Computed values

compound; system; functional; remark; result
amorphous SiO2 film surface with an areal OH density of 4.1/nm²; trihydrido(trimethylamine)aluminium adsorbed, 1.45 nm² surface unit cell, gas-phase pressure of 10 Pa; transition-state theory on rev-vdW-DF2//r2SCAN+rVV10; "not checked against measurements; one patch of a glass that a learned potential made; the slab has a lower form"; log10 of the fractional coverage of physisorbed or chemisorbed intact molecules in equilibrium with the gas at 250 °C, not counting reactions -2.7
TiN (100), bare; "tricarbonyl(1,3-cyclohexadiene)ruthenium adsorbed on a full inhibitor layer of aniline (bound by aniline → C6H6N* + ½ H2; 4.5 per nm²), less one molecule per cell,, 1.78 nm² surface unit cell, gas-phase pressure of 10 Pa"; transition-state theory on optB88-vdW//r2SCAN+rVV10; "not checked against measurements; with estimated vibrations"; log10 of the fractional coverage of physisorbed or chemisorbed intact molecules in equilibrium with the gas at 250 °C, not counting reactions -7.7
clean Ru(0001); "tris(acetylacetonato)iridium adsorbed on a full inhibitor layer of (dimethylamino)trimethylsilane (bound by SiMe3(NMe2) → SiC5H14N* + ½ H2; 1.9 per nm²), less one molecule per cell,, 1.57 nm² surface unit cell, gas-phase pressure of 10 Pa"; transition-state theory on rev-vdW-DF2//r2SCAN+rVV10; "not checked against measurements; with estimated vibrations"; log10 of the fractional coverage of physisorbed or chemisorbed intact molecules in equilibrium with the gas at 250 °C, not counting reactions -9.1
clean W(110); "tetrakis(dimethylamido)molybdenum adsorbed on a full inhibitor layer of butanethiol (bound by BuSH → C4H9S* + ½ H2; 6.1 per nm²), 1.48 nm² surface unit cell, gas-phase pressure of 10 Pa"; transition-state theory on rev-vdW-DF2//r2SCAN+rVV10; "not checked against measurements; with estimated vibrations"; log10 of the fractional coverage of physisorbed or chemisorbed intact molecules in equilibrium with the gas at 250 °C, not counting reactions -11.8
hydroxylated wurtzite ZnO(0001) (5.6 bridging OH/nm²); "bis(ethylcyclopentadienyl)ruthenium adsorbed on a full inhibitor layer of butanethiol (bound by BuSH + OH* → C4H9S* + H2O; 5.5 per nm²), less one molecule per cell,, 1.44 nm² surface unit cell, gas-phase pressure of 10 Pa"; transition-state theory on rev-vdW-DF2//r2SCAN+rVV10; "not checked against measurements; the polar slab has an unscreened field; with estimated vibrations"; log10 of the fractional coverage of physisorbed or chemisorbed intact molecules in equilibrium with the gas at 250 °C, not counting reactions -10.3
amorphous HfO2 film surface with an areal OH density of 6.7/nm²; "trimethylindium adsorbed on a full inhibitor layer of butanethiol (bound by BuSH + OH* → C4H9S* + H2O; 3.3 per nm²), 1.19 nm² surface unit cell, gas-phase pressure of 10 Pa"; transition-state theory on r2SCAN+rVV10; "not checked against measurements; one patch of a glass that a learned potential made; with estimated vibrations"; log10 of the fractional coverage of physisorbed or chemisorbed intact molecules in equilibrium with the gas at 250 °C, not counting reactions -5.7
clean Cu(111); "bis(ethylcyclopentadienyl)ruthenium adsorbed on a full inhibitor layer of butylsilane (bound by SiH3(nBu) → SiC4H11* + ½ H2; 6.1 per nm²), 1.48 nm² surface unit cell, gas-phase pressure of 10 Pa"; transition-state theory on optB88-vdW//r2SCAN+rVV10; "not checked against measurements; with estimated vibrations"; log10 of the fractional coverage of physisorbed or chemisorbed intact molecules in equilibrium with the gas at 250 °C, not counting reactions -8.6
hydroxylated monoclinic ZrO2(-111), with 4.5 bridging OH per nm²; "MoCl5 adsorbed on a full inhibitor layer of butanal (bound by butanal + H* → C4H9O*; 3.0 per nm²), less one molecule per cell,, 1.33 nm² cell, gas at 10 Pa"; transition-state theory on HSE06-D3(BJ)//r2SCAN+rVV10; "not checked against measurements; with estimated vibrations"; log10 of the fractional coverage of physisorbed or chemisorbed intact molecules in equilibrium with the gas at 400 °C, not counting reactions -0.8
amorphous MoO3 with 4.1 OH per nm² (a model of molybdenum's native oxide), carrying the product of O-H* + MoO2(acac)2 → O-MoO2(acac)* + Hacac; H2 adsorbed, 1.46 nm² cell, gas at 10 Pa; transition-state theory on HSE06-D3(BJ)//r2SCAN+rVV10; "not checked against measurements; one patch of a glass that a learned potential made; the precursor's own reaction is doubtful"; log10 of the fractional coverage of physisorbed or chemisorbed intact molecules in equilibrium with the gas at 250 °C, not counting reactions -6.9
θ-TaN(0001) with every next-layer N site taken by NH; tetrakis(dimethylamido)hafnium adsorbed, 0.89 nm² surface unit cell, gas-phase pressure of 10 Pa; transition-state theory on r2SCAN+rVV10; "not checked against measurements; a structure isn't fully relaxed"; log10 of the fractional coverage of physisorbed or chemisorbed intact molecules in equilibrium with the gas at 250 °C, not counting reactions -7.1
clean Mo(110); "(tert-butylimido)tris(dimethylamido)tantalum adsorbed on a full inhibitor layer of aniline (bound by aniline → C6H6N* + ½ H2; 2.6 per nm²), 1.54 nm² surface unit cell, gas-phase pressure of 10 Pa"; transition-state theory on optB88-vdW//r2SCAN+rVV10; "not checked against measurements; with estimated vibrations"; log10 of the fractional coverage of physisorbed or chemisorbed intact molecules in equilibrium with the gas at 250 °C, not counting reactions -6.0
amorphous Si3N4 with 4.3 NH2 and 4.3 NH per nm²; bis(hexafluoroacetylacetonato)copper adsorbed, 2.33 nm² cell, gas at 10 Pa; transition-state theory on optB88-vdW//r2SCAN+rVV10; "not checked against measurements; a lower, reacted state exists; one patch of a glass that a learned potential made; the slab has a lower form"; log10 of the fractional coverage of physisorbed or chemisorbed intact molecules in equilibrium with the gas at 250 °C, not counting reactions 0.0
wurtzite CoO(0001) with 5.7 bridging OH per nm² (a model of cobalt's native oxide); "tetrakis(dimethylamido)hafnium adsorbed on a full inhibitor layer of ethanol (bound by EtOH + OH* → C2H5O* + H2O; 5.7 per nm²), less one molecule per cell,, 1.40 nm² cell, gas at 10 Pa"; transition-state theory on r2SCAN+rVV10; "not checked against measurements; with estimated vibrations"; log10 of the fractional coverage of physisorbed or chemisorbed intact molecules in equilibrium with the gas at 250 °C, not counting reactions -9.7
clean Ir(111); "tetrakis(dimethylamido)hafnium adsorbed on a full inhibitor layer of aniline (bound by aniline → aniline*; 1.3 per nm²), less one molecule per cell,, 1.59 nm² surface unit cell, gas-phase pressure of 10 Pa"; transition-state theory on r2SCAN+rVV10; "not checked against measurements; with estimated vibrations"; log10 of the fractional coverage of physisorbed or chemisorbed intact molecules in equilibrium with the gas at 250 °C, not counting reactions 0.0
OH-terminated disordered RuO2 layer on Ru(0001) at 3.8 OH/nm², modelling native ruthenium oxide; "bis(ethylcyclopentadienyl)ruthenium adsorbed on a full inhibitor layer of acetylacetone (enol) (bound by Hacac + OH* → C5H7O2* + H2O; 2.5 per nm²), less one molecule per cell,, 1.57 nm² surface unit cell, gas-phase pressure of 10 Pa"; transition-state theory on rev-vdW-DF2//r2SCAN+rVV10; "not checked against measurements; its electronic state is in doubt; one patch of a glass that a learned potential made; with estimated vibrations"; log10 of the fractional coverage of physisorbed or chemisorbed intact molecules in equilibrium with the gas at 250 °C, not counting reactions -4.5
hydroxylated (0001) face of hexagonal La2O3 at an areal OH density of 10.0 nm⁻²; "HfCl4 adsorbed on a full inhibitor layer of aniline (bound by aniline + OH* → C6H6N* + H2O; 3.3 per nm²), 1.20 nm² surface unit cell, gas-phase pressure of 10 Pa"; transition-state theory on rev-vdW-DF2//r2SCAN+rVV10; "not checked against measurements; the slab has a lower form; the surface has many forms, and lower ones may exist; with estimated vibrations"; log10 of the fractional coverage of physisorbed or chemisorbed intact molecules in equilibrium with the gas at 250 °C, not counting reactions -10.4
clean Co(0001); "tetrakis(dimethylamido)hafnium adsorbed on a full inhibitor layer of butanal (bound by butanal → C4H7O* + ½ H2; 6.1 per nm²), 1.47 nm² surface unit cell, gas-phase pressure of 10 Pa"; transition-state theory on r2SCAN+rVV10; "not checked against measurements; with estimated vibrations"; log10 of the fractional coverage of physisorbed or chemisorbed intact molecules in equilibrium with the gas at 250 °C, not counting reactions -10.5
a-WO3 surface (4.1 OH nm⁻²) representing the native oxide of tungsten; "tricarbonyl(trimethylenemethane)ruthenium adsorbed on a full inhibitor layer of 3-hexyne (bound by hexyne + H* → C6H11*; 2.7 per nm²), 1.46 nm² surface unit cell, gas-phase pressure of 10 Pa"; transition-state theory on optB88-vdW//r2SCAN+rVV10; "not checked against measurements; one patch of a glass that a learned potential made; with estimated vibrations"; log10 of the fractional coverage of physisorbed or chemisorbed intact molecules in equilibrium with the gas at 250 °C, not counting reactions -6.0
clean Pt(111); tris(acetylacetonato)ruthenium adsorbed, 1.67 nm² surface unit cell, gas-phase pressure of 10 Pa; transition-state theory on rev-vdW-DF2//r2SCAN+rVV10; "this method missed its lab check on desorption; its electronic state is in doubt; the adsorbed molecule has a nearly broken bond"; log10 of the fractional coverage of physisorbed or chemisorbed intact molecules in equilibrium with the gas at 250 °C, not counting reactions 0.0
Ge(100)-(2×1):H with one H per dimer atom; SiCl4 adsorbed, 1.28 nm² surface unit cell, gas-phase pressure of 10 Pa; transition-state theory on ωB97M-V//r2SCAN+rVV10; not checked against measurements; log10 of the fractional coverage of physisorbed or chemisorbed intact molecules in equilibrium with the gas at 250 °C, not counting reactions -8.2